Formula & Theory & Remark & Hopping barrier along the easiest diffusion direction [eV] & Exchange diffusion barrier with a surface atom [eV] \\
\hline
single copper adatom on Cu(100) under a 3% biaxial tensile strain & RPBE & not checked against measurements & 0.560 & 0.528 \\